Simulation summary

Formula  Space group  System  Functional  Calculated band gap [eV]
BiSb3S3Te3  Cm  -  HSE06@PBE  0.52
TiVO4  P-421m  (100) surface, 9.1 Å film  PBEsol  0.00
CdHgS2  Pmn21  (100) facet, slab thickness = 12.7 Å  HSE06@PBE  1.92
ScCoSi  Pnma  (010) facet, slab thickness = 3.9 Å  PBEsol  0.00
cubic RbMgF3  -  -  HSE06  9.19
In2TeS  Pmn21  (100) facet, slab thickness = 6.3 Å  rev-vdW-DF2  0.19
delafossite InCuO2  R-3m  -  PBE+U  0.24
Hf2ZrS4Se2  C2/m  -  HSE06@PBE  1.42